As measured, the (110) surface of InP (F-43m) has an ionisation energy of 5.77 eV (single crystal, (110) face, 1x1 surface). PBE predicts that the (110) surface of zinc-blende InP [F-43m] (8.4 Å film) has an ionization potential of 5.2 eV. PBE gives ZrAlN₂ [P3̄m1] a D(E) averaged from about 0.2 eV below to about 0.2 eV above EF of 0.248 states/eV per atom and a ⟨vF⟩ of 6.903 10⁵ m/s. r2SCAN gives the (001) face of CrB-type niobium monoboride [Cmcm] (4.7 Å thick film) a specific surface energy of 3.4 J/m^2. LDA gives the (010) face of ReCoP [Pnma] (3.8 Å thick film) (remark: doubtful: it includes the strain energy of another functional's geometry) a specific surface energy of 2.9 J/m^2. r2SCAN gives a neutral Li interstitial in Zr3N4 [I-43d] (28-atom cell) a largest displacement of a host atom of 0.239 Å. PBEsol gives Cd substituting for Sn (next to 14 Li) in Li7Sn2 [Cmmm] (1 in 8) a unit-cell parameter a of 9.782 Å, a lattice parameter b of 13.73 Å, a lattice parameter c of 4.642 Å, a ⟨d⟩ from the doped site to its 14 NNs of 3.054 Å and a volume change per atom of 0.424 %. PET-OMat-S (machine-learned potential) predicts that niobium iron antimonide (NbFeSb) [F4̄3m] has an atomic volume of 18 Å3/atom. PBE gives the (001) face of FeTi₂S₂Se₂ [C2/m] (10.5 Å thick film) (remark: doubtful: it includes the strain energy of another functional's geometry) a specific surface energy of 1.2 J/m^2. HSE03 gives a substitutional iodine impurity at the tellurium site (ITe) in a sheet of BiSbSe₂Te (14.3% I substitution) (remark: doubtful) a total spin moment per cell of 1 Bohr magnetons. r²SCAN+D3(BJ) predicts that neutral niobium on the hafnium site (NbHf) in HfZrNbS₆ [P3m1] (36 atoms/cell) has an average outward movement of the atoms coordinating the defect site of -0.031 Å and a largest displacement of a host atom of 0.036 Å. B3LYP gives La₂FeAlO₆ [R3̄] (remark: not the ground state) a calculated maximum bandgap in the neighbourhood of the Fermi energy of 3.632 eV, a calculated energy gap between occupied and unoccupied states of 3.632 eV and a largest single-site spin moment (m_max) of 3.987 Bohr magnetons. PBEsol predicts that the (110) face of thortveitite-type indium disilicate (10.5 Å thick film) has a calculated lowest direct bandgap of 2.079 eV. PET-OMat-S (machine-learned potential) predicts that CoNi3Ge2Si2 [Pm] has an atomic volume of 13 Å3/atom. PBE predicts that the (112̄0) face of CrMoCN [P3m1] (7.0 Å thick film) (remark: doubtful) has a specific surface energy of 2.4 J/m^2. r2SCAN predicts that KBa₃ [P6₃/mmc] has a D(E) averaged from about 0.4 eV below to about 0.4 eV above EF of 1.507 states/eV per atom. PBE predicts that the (112̄0) face of Mn₂SbBi [P6̄m2] (6.3 Å thick film) has a D(E) averaged from about 0.2 eV below to about 0.2 eV above EF of 0.521 states/eV per atom, a spin polarization near the Fermi level of -4.38 % and a largest single-site spin moment (m_max) of 3.599 Bohr magnetons. PBEsol gives the (112̄0) face of ordered PbS₀.₅Se₀.₅ [P3m1] (5.0 Å thick film) a mean nearest-neighbour distance of 2.731 Å, a film thickness (nucleus to nucleus) of 2.644 Å and a smallest interatomic separation of 2.701 Å. r2SCAN gives the (112̄0) face of thallium antimony telluride (TlSbTe₂) [R3̄m] (11.2 Å thick film) (remark: doubtful: it includes the strain energy of another functional's geometry) a specific surface energy of 0.4 J/m^2. PET-MAD-S 1.6 (machine-learned potential) predicts that PdCoOSe [R3m] has an atomic volume of 14 Å3/atom. BLYP gives the (110) face of zircon-type lutetium orthovanadate [I4₁/amd] (7.5 Å thick film) (remark: doubtful: it includes the strain energy of another functional's geometry) a specific surface energy of 0.7 J/m^2. HSE06 predicts that the (112̄0) face of MgS₂ [R3̄m] (9.8 Å thick film) has a calculated Eg of 2.2 eV. PBE+D3(BJ) predicts that a sheet of 3R-WS2 [R3m] (2 layers) has a cleaving energy of 0.6 J/m^2. PBEsol predicts that the (100) face of GaAl₂AsSb₂ [Imm2] (8.5 Å thick film) has an electron affinity (EA) of 4.2 eV. PBEsol gives MnFeGa₂F₁₀ [C2/m] a ΔEf of -2.5 eV per atom. SevenNet-0 (machine-learned potential) gives delafossite PdCoO2 [R-3m] an atomic volume of 12 Å3/atom. PBEsol gives TaNb₃As₂Sb₂ [Pmm2] a ΔEf of -0.3 eV per atom. When CoFe (Pm-3m) is measured, the saturation moment per atom is 2.35 μB (CsCl type (B2), atomically ordered). PBE+D2 gives CoFe [Pm-3m] a magnetic moment per atom of 2.3 μB per atom. r2SCAN gives HfNb₈N₉ [Imm2] (closely spaced impurity pair) a pairwise interaction energy ΔE_int (positive = repulsive) of 0.071 eV. revPBE predicts that nickel disilicide (NiSi₂) [Fm3̄m] has a D(E) averaged from about 0.2 eV below to about 0.2 eV above EF of 0.302 states/eV per atom and a ⟨vF⟩ of 6.927 10⁵ m/s. r²SCAN+SOC predicts that a neutral molybdenum vacancy defect (VMo) in ordered W₀.₅Mo₀.₅N [Pmc2₁] (32 atoms/cell) has a D(E) averaged from about 0.4 eV below to about 0.4 eV above EF of 0.359 states/eV per atom. SevenNet-l3i5 (machine-learned potential) predicts that ZnMn₂S₄ [Fd3̄m] has an atomic volume of 17 Å3/atom. revPBE+D3(BJ) predicts that the (112̄0) face of In₄GaAs₂Sb₃ [R3m] (6.8 Å thick film) (remark: doubtful: it includes the strain energy of another functional's geometry) has a specific surface energy of 0.6 J/m^2.